First-principles data

1. C54 TiSi2 (100), 5.9 Å slab: GGA-PBE (remark: doubtful: it includes the strain energy of another functional's geometry) specific surface energy 2.12 J m-2
2. B1 N2 Sb1 (11-20) (space group R3m, #160), 7.2 Å slab: PBE+D3 (remark: doubtful: it includes the strain energy of another functional's geometry) specific surface energy -1.73 J m-2
3. rock-salt LuS (110) (space group Fm-3m, #225), 11.3 Å slab: PBE+D3(BJ) specific surface energy 1.43 J m-2
4. Ir1 Pt1 (010) (space group Pmmn, #59), 11.6 Å slab: MACE-MPA-0 (machine-learned potential) specific surface energy 2.41 J m-2
5. ScGaN2 (space group Pmc21), (010) surface, 5.9 Å film: GGA-PBE (remark: doubtful: it includes the strain energy of another functional's geometry) specific surface energy 1.60 J m-2
6. ordered RuP0.5Sb0.5 (010) (space group Pmn2_1, #31), 12.9 Å slab: GGA-PBE specific surface energy 1.34 J m-2
7. Ag1 Cu1 (001) (space group P4/nmm, #129), 14.3 Å slab: LDA (remark: doubtful: it includes the strain energy of another functional's geometry) specific surface energy 1.30 J m-2
8. bcc In (110), 13.5 Å slab: PET-OMat-S (machine-learned potential) specific surface energy 0.27 J m-2; vs measured: In (I4/mmm): mean surface energy 0.674 J/m² (high temperature, near melting point)